Simulation summary

[transition-state theory with Eckart tunneling on ωB97M-V//ωB97X-D3(BJ)] silylation channel of the gas-phase MoO₂I₂ + Si₂Cl₆ reaction leading to MoO₂(SiCl₃)I + SiCl₃I (remark: not checked against measurements; a lower saddle may exist): high-pressure-limit log₁₀(reaction efficiency per collision) at 100 °C = -39.9, high-pressure-limit log₁₀(reaction efficiency per collision) at 200 °C = -32.9, high-pressure-limit log₁₀(reaction efficiency per collision) at 300 °C = -28.3, high-pressure-limit log₁₀(reaction efficiency per collision) at 400 °C = -25.1
[PBEsol] Tm-doped antipolar orthorhombic Pbca Hf₀.₅Zr₀.₅O₂ with 12.5% Tm on the cation sites and 3.12% charge-compensating O vacancies on the O sites, stress-free, one quasi-random Hf14Zr14Tm4O62 cell (remark: not checked against measurements; 4f levels left out): calculated bandgap (counting any defect levels) = 3.75 eV